Computed values

compound, system, theory, remark, result
amorphous In-Ga-Zn oxide (In:Ga:Zn = 4:1:1), hydroxyl's H at interstitial H (charge -1; with two electrons trapped on metals), HSE06 on r2SCAN geometries, "such values missed their lab check, which had only other elements; a learned potential made the glass; some sites may ionize in a larger cell; some sites aren't minima in HSE06; some sites include a lasting rearrangement of the glass; most sites are probably less stable than at charge +1", "size of the quadrupole coupling C_Q of ²H (mean over the 4 sites where its O is bonded to 3 In) 0.251 MHz; ²H quadrupole coupling e²qQ/h (C_Q), average magnitude over the 3 sites with the H-bearing O bonded to 1 In and 1 Ga 0.264 MHz"
InGaZnO4 quenched into the amorphous state at 3 K ps⁻¹, hydroxyl's H at an O vacancy holding two H (charge +2), LAK on r2SCAN geometries, "such values missed their lab check, which had only other elements; a learned potential made the glass; some sites include a lasting rearrangement of the glass", "²H quadrupole coupling e²qQ/h (C_Q), average magnitude over 7 sites 0.250 MHz; ²H nuclear quadrupole coupling constant C_Q (absolute value, minimum over 7 sites) 0.193 MHz; highest absolute value of C_Q(²H) across 7 sites 0.296 MHz; SD (1σ) of abs(C_Q) for ²H over 7 sites 0.034 MHz"
amorphous oxide with a metal composition of In:Ga:Zn = 3:1:2, hydroxyl's H at interstitial H (charge +1), r2SCAN, "such values missed their lab check, which had only other elements; a learned potential made the glass; some sites aren't minima in HSE06; some sites include a lasting rearrangement of the glass", size of the quadrupole coupling C_Q of ²H (mean over the 5 sites where its O is bonded to 3 In) 0.248 MHz
non-crystalline Ga-Zn oxide of metal composition Ga:Zn = 1:2, H on metal at interstitial H (charge -1), r2SCAN, "such values missed their lab check, which had only other elements; a learned potential made the glass; some sites include a lasting rearrangement of the glass; most sites probably have a lower form", "²H quadrupole coupling e²qQ/h (C_Q), average magnitude over 8 sites 0.059 MHz; ²H nuclear quadrupole coupling constant C_Q (absolute value, minimum over 8 sites) 0.040 MHz; highest absolute value of C_Q(²H) across 8 sites 0.079 MHz; SD (1σ) of abs(C_Q) for ²H over 8 sites 0.011 MHz"